Calculated properties

B4MnNb5Ru10 [P4/m]
functional: r2SCAN meta-GGA
saturation magnetisation μ_0M_s: 0.14 T
spin polarization at the Fermi level: 34 %

Hf4PtZn3 [Pmm2]
functional: r2SCAN meta-GGA
optical dielectric constant (real part, 633 nm): -3.6
imaginary part of the dielectric function at 633 nm: 13

MnN3Th2 [Immm]
functional: r2SCAN meta-GGA
absolute local spin moment on Mn including SOC: 2.37 Bohr magnetons

Ba2PdO4 [I4/mmm]
functional: r2SCAN meta-GGA
ω_p: 3.08 eV
root mean square (RMS) electron velocity on the Fermi surface: 3.23 ×10⁵ m/s
product of electrical resistivity ρ and carrier mean free path λ: 22.2 ×10⁻¹⁶ Ω m²
lowest Drude plasma frequency: 0.50 eV
maximum plasma frequency: 3.75 eV
resistivity scaling figure of merit ρλ for the best axis: 15.3 ×10⁻¹⁶ Ω m²

GaHfSc2 [P4/mmm]
functional: r2SCAN meta-GGA
absolute value of the nuclear quadrupole coupling constant of hafnium: 933 MHz
highest zero-field quadrupole resonance frequency of the Hf nuclei: 200 MHz
electric field gradient V_zz at Ga: -4.05 ×10²¹ V/m²
η of the EFG at Ga: 0.00
absolute value of the nuclear quadrupole coupling constant of gallium: 16.7 MHz
highest zero-field quadrupole resonance frequency of the Ga nuclei: 8.37 MHz

Br3Cs4I [Cmmm]
functional: r2SCAN + SOC
spin-splitting energy ΔE (VB): 0.00 meV
valence-band spin-splitting strength α_v: 0.00 eV Å
conduction-band spin splitting: 0.00 meV
linear spin-splitting coefficient of the conduction band: 0.00 eV Å

Al2AuNi3 [P4/mmm]
functional: r2SCAN meta-GGA
N(E_F) with SOC: 0.48 per eV per atom

C19H18N2O [Cc]
functional: r2SCAN+rVV10 shifted to the HSE06 gap
long-wavelength refractive index: 1.87
optical dielectric constant: 3.50
real refractive index (589 nm): 1.97
optical anisotropy Δn in the long-wavelength limit: 0.343
birefringence Δn at 589 nm: 0.415
V-number: 9.7

AsSe5Ti4 [C2/m]
functional: r2SCAN meta-GGA
selenium 4p occupation number per atom: 4.5
normalized first moment of the occupied Se 4p projected density of states about E_F: -3.59 eV

O5STe [P-1]
functional: r2SCAN+rVV10
elastic constant C11: 74.4 GPa
elastic constant C12: 23.3 GPa
elastic constant C13: 40.1 GPa
elastic constant C22: 66.8 GPa
elastic constant C23: 35.6 GPa
elastic constant C33: 112 GPa

CoPd2 [Immm]
functional: r2SCAN meta-GGA
reflectivity at 450 nm: 63 %
reflectivity at 550 nm: 67 %
reflectivity at 633 nm: 68 %
reflectivity at 650 nm: 68 %

ClO4PSr2 [Pbcm]
functional: r2SCAN meta-GGA
phosphorus 3p occupation number per atom: 1.0
barycentre of the filled part of the P 3p band referenced to the valence band edge E_v: -4.62 eV
oxygen 2p occupation number per atom: 5.1
barycentre of the filled part of the O 2p band referenced to the valence band edge E_v: -2.27 eV
chlorine 3p occupation number per atom: 5.8
barycentre of the filled part of the Cl 3p band referenced to the valence band edge E_v: -1.39 eV